DFT results

Compound	Symmetry	Case	Theory	Remark	ΔH relative to Cmmm [meV/atom]
Ta2S5	Pbam	at 3 GPa	LDA	doubtful: it includes the strain energy of another functional's geometry	-34.33